Calculated properties

crystal  space group  case  functional  remark  result
Ti2NbVO8  Pmmm  +2% biaxial strain in the (100) plane  SevenNet-0 (machine-learned potential)  -  energy relative to the unstrained cell 7.334 meV/atom; mean in-plane stress, positive in tension 5.236 GPa
rhombohedral AlBiO3  R-3, rhombohedral  +2.4% biaxial strain in the (0001) plane  PBE+D3(BJ)  -  energy relative to the unstrained cell 10.43 meV/atom; mean in-plane stress, positive in tension 5.018 GPa
W3MoO12  Pmm2  +1.5% uniaxial strain along [010]  PBEsol  -  energy relative to the unstrained cell 2.124 meV/atom; uniaxial stress, positive in tension 3.272 GPa
orthorhombic CuCo2O2S2  Imma, orthorhombic  +1% uniaxial strain along [001], other dimensions held  SevenNet-0 (machine-learned potential)  doubtful: it relaxed to a cell whose proportions differ from the given one's by over 8%  energy relative to the unstrained cell 0.556 meV/atom; uniaxial stress, positive in tension 1.478 GPa
LiTaO3  R-3c  +2% uniaxial strain along [0001]  CHGNet 0.3.0 (machine-learned potential)  -  energy relative to the unstrained cell 2.156 meV/atom; uniaxial stress, positive in tension 3.180 GPa
monoclinic Ag2Cu3NiSn2  Pm, monoclinic  -4.5% uniaxial strain along [010]  PET-OMat-S (machine-learned potential)  -  energy relative to the unstrained cell 7.712 meV/atom; uniaxial stress, positive in tension -3.216 GPa
AuCu3-type YSn3  Pm-3m, cubic  -3.6% uniaxial strain along [111], other dimensions held  CHGNet 0.3.0 (machine-learned potential)  -  energy relative to the unstrained cell 5.006 meV/atom; uniaxial stress, positive in tension -1.878 GPa
Ga3AlAs4  P3m1  +3.6% uniaxial strain along [0001]  GFN1-xTB (tight binding)  -  energy relative to the unstrained cell 9.588 meV/atom; uniaxial stress, positive in tension 3.574 GPa
MgZn2O3  P3m1  +3% biaxial strain in the (10-10) plane, other dimensions held  PET-OMat-S+D3(BJ) (machine-learned potential)  -  energy relative to the unstrained cell 18.13 meV/atom; mean in-plane stress, positive in tension 7.641 GPa
InGaSe2  -  two-dimensional crystal, -1.6% uniaxial strain in its plane, at right angles to a shortest lattice vector  PBE  -  energy relative to the unstrained cell 1.649 meV/atom; uniaxial stress, positive in tension -0.891 N/m
orthorhombic Ge3SiO8  Cmmm, orthorhombic  +3% biaxial strain in the (001) plane, other dimensions held  PET-OMAD-S (machine-learned potential)  -  energy relative to the unstrained cell 21.66 meV/atom; mean in-plane stress, positive in tension 11.69 GPa
orthorhombic Rh5Ga2As  Pbam, orthorhombic  +1% biaxial strain in the (100) plane  MACE-MPA-0 (machine-learned potential)  -  energy relative to the unstrained cell 2.256 meV/atom; mean in-plane stress, positive in tension 2.486 GPa